Crystal & Space group & Method & Enthalpy of formation [eV per atom] \\
\hline
C₁₀H₂₀N₂O₆ & P2₁/c & r2SCAN+rVV10 & -0.4 \\
AuIrTa₂ & P4/mmm & r2SCAN & -0.4 \\
Pb₅GeCl₁₂ & C2/m & r2SCAN+rVV10 & -1.3 \\
U₃AgLi₄S₈ & R-3m & r2SCAN & -1.6 \\
HfSc₂As₂ & P4/mbm & r2SCAN & -1.2 \\
RaThP2 & R-3m & r2SCAN+rVV10 & -1.5 \\
ZnRb₆Br₈ & R-3 & r2SCAN+rVV10 & -1.8 \\
Fe₄NbSi₂ & P4₂/mnm & r2SCAN & -0.2 \\